{"compound": "InAl4Sb5", "space_group": "Imm2", "system": "(001) plane strained biaxially by +3%", "method": "r²SCAN", "remark": "without LO-TO splitting", "highest phonon wavenumber at q = 0 (without LO–TO splitting) [cm^-1]": 305}
{"compound": "Ba2Sc2O5", "space_group": "C2/m", "method": "GGA-PBEsol", "remark": "without LO-TO splitting", "highest phonon wavenumber at q = 0 (without LO–TO splitting) [cm^-1]": 606}
{"compound": "Zn2Cu", "space_group": "P4/nmm", "system": "(001) plane strained biaxially by -3.6%", "method": "PET-OMat-S (machine-learned potential)", "remark": "without LO-TO splitting", "highest phonon wavenumber at q = 0 (without LO–TO splitting) [cm^-1]": 208}
{"compound": "InGaPSb", "space_group": "R3m", "system": "ε = +3.6% along [0001], all other strain components zero", "method": "PET-OMat-S (machine-learned potential)", "remark": "without LO-TO splitting", "highest phonon wavenumber at q = 0 (without LO–TO splitting) [cm^-1]": 286}
{"compound": "CuIn", "space_group": "P63/mmc", "system": "uniaxially strained by +3% along [1-100]", "method": "LDA", "remark": "doubtful: the k-mesh, or the interpolation on it, may be too coarse; without LO-TO splitting", "highest phonon wavenumber at q = 0 (without LO–TO splitting) [cm^-1]": 266}
{"compound": "Nb2Pd3", "space_group": "Immm", "system": "uniaxially strained by -1.5% along [010]", "method": "r²SCAN", "remark": "without LO-TO splitting", "highest phonon wavenumber at q = 0 (without LO–TO splitting) [cm^-1]": 211}
{"compound": "SrHfNiAs2", "space_group": "I-4m2", "system": "with the lattice vectors of SrTiNiAs2", "method": "r²SCAN", "remark": "without LO-TO splitting", "highest phonon wavenumber at q = 0 (without LO–TO splitting) [cm^-1]": 259}
{"compound": "CaYCo2Ge2", "space_group": "P-3m1", "method": "r²SCAN", "remark": "doubtful: it relaxed to a cell whose proportions differ from the given one's by over 8%; without LO-TO splitting", "highest phonon wavenumber at q = 0 (without LO–TO splitting) [cm^-1]": 278}
{"compound": "Na2ThBr2I4", "space_group": "C2/m", "method": "PET-MAD-S 1.6 (machine-learned potential)", "remark": "without LO-TO splitting", "highest phonon wavenumber at q = 0 (without LO–TO splitting) [cm^-1]": 177}
{"compound": "Sn7Ge", "space_group": "Cm", "system": "at 2 GPa", "method": "GGA-PBEsol", "remark": "without LO-TO splitting", "highest phonon wavenumber at q = 0 (without LO–TO splitting) [cm^-1]": 219}
{"compound": "CaCd2Zn2Te5", "space_group": "Imm2", "method": "PET-OMat-S (machine-learned potential)", "remark": "without LO-TO splitting", "highest phonon wavenumber at q = 0 (without LO–TO splitting) [cm^-1]": 229}
{"compound": "AlNbO4 (aluminium niobate)", "space_group": "F-43m", "method": "r2SCAN+D3(BJ)-ATM", "remark": "without LO-TO splitting", "highest phonon wavenumber at q = 0 (without LO–TO splitting) [cm^-1]": 1047}